Within r²SCAN, WFePt2 in Pmmm is found to have an average Bader charge of W of 0.97 e, an average Bader charge of Fe of 0.65 e and an average Bader charge of Pt of -0.81 e.
Within r²SCAN, Co₇Ga₂Y₃ in R-3m, #166 is found to have an average Bader charge of Y of 1.55 e, an average Bader charge of Co of -0.60 e and an average Bader charge of Ga of -0.23 e.
Within r²SCAN, Al₂Au₂Ce in P4/nmm, #129 is found to have an average Bader charge of Ce of 1.58 e, an average Bader charge of Au of -2.42 e and an average Bader charge of Al of 1.63 e.
ordered Rb₀.₅K₀.₅NH₂ in Pm, #6 was studied in r2SCAN+rVV10, where its average Bader charge of Rb equals 0.81 e, its average Bader charge of K equals 0.83 e, its average Bader charge of N equals -1.34 e and its average Bader charge of H equals 0.26 e.
Within r2SCAN+rVV10, K2(SH)I in P21/m is found to have an average Bader charge of K of 0.82 e, an average Bader charge of H of -0.11 e, an average Bader charge of S of -0.73 e and an average Bader charge of I of -0.81 e.
LiTl2AgSe2 in Ibam was studied in r2SCAN+rVV10, where its average Bader charge of Li equals 0.87 e, its average Bader charge of Tl equals 0.50 e, its average Bader charge of Ag equals 0.20 e and its average Bader charge of Se equals -1.04 e.
AlPd₃Y₄ in Pmm2, #25 was studied in r²SCAN, where its average Bader charge of Y equals 1.60 e, its average Bader charge of Pd equals -1.80 e and its average Bader charge of Al equals -0.97 e.
Within r²SCAN, NiPdRh in Pmm2, #25 is found to have an average Bader charge of Ni of 0.21 e, an average Bader charge of Rh of -0.05 e and an average Bader charge of Pd of -0.15 e.
AgAl₂GaSr in Imm2, #44 was studied in r²SCAN, where its average Bader charge of Sr equals 1.35 e, its average Bader charge of Ag equals -0.96 e, its average Bader charge of Ga equals -1.28 e and its average Bader charge of Al equals 0.44 e.
Sc3IrGaAl2Ge2 in Amm2 was studied in r²SCAN, where its average Bader charge of Sc equals 1.54 e, its average Bader charge of Ir equals -3.63 e, its average Bader charge of Ga equals -0.04 e, its average Bader charge of Al equals 1.69 e and its average Bader charge of Ge equals -2.16 e.
GaAlVF6 in P312 was studied in r2SCAN+U, where its average Bader charge of Ga equals 0.95 e, its average Bader charge of Al equals 2.63 e, its average Bader charge of V equals 1.62 e and its average Bader charge of F equals -0.87 e.
AgBr₅MnNa₂ in Cmc2₁, #36 was studied in r2SCAN+U+rVV10, where its average Bader charge of Na equals 0.89 e, its average Bader charge of Ag equals 0.48 e, its average Bader charge of Mn equals 1.31 e and its average Bader charge of Br equals -0.72 e.
Within r²SCAN, Sc2IrSi2 in P4/mbm is found to have an average Bader charge of Sc of 1.53 e, an average Bader charge of Ir of -1.84 e and an average Bader charge of Si of -0.61 e.
Within r²SCAN, full-Heusler GaNi₂Zr is found to have an average Bader charge of Ni of -0.72 e, an average Bader charge of Zr of 1.54 e and an average Bader charge of Ga of -0.11 e.
Within r²SCAN, Ag₂CuY in Cmcm, #63 is found to have an average Bader charge of Y of 1.72 e, an average Bader charge of Cu of -0.40 e and an average Bader charge of Ag of -0.66 e.
Within r2SCAN+U+rVV10, AgI₄KMn in I-4, #82 is found to have an average Bader charge of K of 0.84 e, an average Bader charge of Ag of 0.33 e, an average Bader charge of Mn of 1.17 e and an average Bader charge of I of -0.59 e.
Within r2SCAN+U, K₂FeMo₂O₈·2H₂O in P-1, #2 is found to have an average Bader charge of K of 0.89 e, an average Bader charge of Fe of 1.55 e, an average Bader charge of Mo of 2.73 e, an average Bader charge of O of -1.13 e and an average Bader charge of H of 0.63 e.
Within r²SCAN, Cu₂NiPt₉ in P4/mmm, #123 is found to have an average Bader charge of Ni of 0.57 e, an average Bader charge of Pt of -0.17 e and an average Bader charge of Cu of 0.50 e.
KP₂SbSe₆ in P2₁, #4 was studied in r2SCAN+rVV10, where its average Bader charge of K equals 0.83 e, its average Bader charge of Sb equals 1.07 e, its average Bader charge of P equals 0.41 e and its average Bader charge of Se equals -0.45 e.
Within r2SCAN+U+rVV10, Cl₇In₂Mn₂Tl in C2/m, #12 is found to have an average Bader charge of Tl of 0.80 e, an average Bader charge of Mn of 1.46 e, an average Bader charge of In of 0.81 e and an average Bader charge of Cl of -0.76 e.
MgSc₂Zn₈ in Immm, #71 was studied in r²SCAN, where its average Bader charge of Sc equals 1.47 e, its average Bader charge of Mg equals 1.57 e and its average Bader charge of Zn equals -0.56 e.
Within r2SCAN+rVV10, C₂₂H₁₇P in P2₁, #4 is found to have an average Bader charge of C of -0.12 e, an average Bader charge of H of 0.05 e and an average Bader charge of P of 1.74 e.
MoNaO₅P in C2/c, #15 was studied in r2SCAN+U, where its average Bader charge of Na equals 0.90 e, its average Bader charge of Mo equals 2.42 e, its average Bader charge of P equals 3.88 e and its average Bader charge of O equals -1.44 e.
C₂Nb₃Sn₂Zr in P3m1, #156 was studied in r²SCAN, where its average Bader charge of Zr equals 1.55 e, its average Bader charge of Nb equals 1.28 e, its average Bader charge of Sn equals -0.74 e and its average Bader charge of C equals -1.95 e.